Compound & Symmetry & Theory & Remark & Formation energy [eV atom⁻¹] \\
\hline
monoclinic Zr₂SSe₃ & C2/m & rVV10 & - & -1.4 \\
C15 LaPt₂ & Fd3̄m & RPA@PBEsol & doubtful: it includes the strain energy of another functional's geometry & -1.0 \\
monoclinic Ga₄AlPN₃Sb & Cm & r²SCAN+SOC & doubtful: it includes the strain energy of another functional's geometry & -0.3 \\
tetragonal CuNb₂Sb₃ & P4̄m2 & PBEsol & - & -0.2 \\
trigonal Mg₃CdZn₄S₈ & P3m1 & SCAN+rVV10 & doubtful: it includes the strain energy of another functional's geometry & -1.2 \\
Y2AlAg & Fm-3m & PET-OMAD-S (machine-learned potential) & - & -0.4 \\
orthorhombic ZrTiSi₄ & Amm2 & LDA & doubtful: it includes the strain energy of another functional's geometry & -0.7 \\
rhombohedral Cd₃HgS₂Se₂ & R3m & optB88-vdW & - & -0.6 \\
rhombohedral HgPbF₆ & R3̄ & vdW-DF2 & - & -1.8 \\
LuCuNO & P4/mmm & HSE06 & - & -1.2 \\
orthorhombic WOF₃ & Cmcm & HSE06 & doubtful: it includes the strain energy of another functional's geometry & -2.4 \\
monoclinic Ba₂Sr₂CaO₅ & Cm & SevenNet-l3i5 (machine-learned potential) & - & -2.6 \\
monoclinic Au₂CaSnSe₂Te₂ & C2 & LDA & doubtful: it includes the strain energy of another functional's geometry & -0.4 \\
cubic MgTiIrIn & F4̄3m & LDA & - & -0.4 \\
monoclinic Al₅P₂As₃ & C2 & r²SCAN+D3(BJ)-ATM & doubtful: it includes the strain energy of another functional's geometry & -0.7 \\
monoclinic KNaZr₂O₆ & Cm & r²SCAN & - & -2.7 \\